DFT results

additional nickel atom in the amorphous Si3N4 matrix, charge state +1, averaged over cells by r²SCAN (remark: a learned potential made the glass) -> host strain energy at the saddle point of the hop 2.06 eV